DFT results

Q: What does HSE06 on r2SCAN+rVV10 geometries give for HfO2 in the tetragonal P42/nmc phase with 3.12% tellurium substitution on the cation sublattice (fully relaxed, single Hf31TeO64 SQS) (remark: not checked against measurements)?
A: The highest filled level relative to the polar Pca21 phase's (aligned at the anions) is -0.14 eV and the lowest empty level relative to the polar Pca21 phase's (aligned at the anions) is 0.21 eV.

Task: estimate the HSE06 on r2SCAN+rVV10 geometries result for antipolar orthorhombic (Pbca) ZrO2 with Al on 6.25% of the cation sites, compensating vacancies on 1.56% of the O sites and uncompensated vacancies on 1.56% of the O sites (stress-free, one quasi-random Zr30Al2O62 cell) (remark: not checked against measurements).
Answer: highest filled level relative to the polar Pca21 phase's (aligned at the anions) -0.03 eV and lowest empty level relative to the polar Pca21 phase's (aligned at the anions) 0.21 eV

Q: What does HSE06 on r2SCAN+rVV10 geometries give for monoclinic (P21/c) Hf0.5Zr0.5O2 with In on 6.25% of the cation sites and Ta on 6.25% of the cation sites (stress-free, one quasi-random Hf14Zr14In2Ta2O64 cell) (remark: not checked against measurements)?
A: The highest filled level relative to the polar Pca21 phase's (aligned at the anions) is 0.02 eV and the lowest empty level relative to the polar Pca21 phase's (aligned at the anions) is -0.20 eV.

Task: estimate the HSE06 on r2SCAN+rVV10 geometries result for Hf0.5Zr0.5O2 in the antipolar Pbca structure, dual-substituted on the cation sublattice with 12.5% Y and 12.5% Ta (fully relaxed, single Hf12Zr12Y4Ta4O64 SQS) (remark: not checked against measurements).
Answer: highest filled level relative to the polar Pca21 phase's (aligned at the anions) -0.05 eV and lowest empty level relative to the polar Pca21 phase's (aligned at the anions) -0.15 eV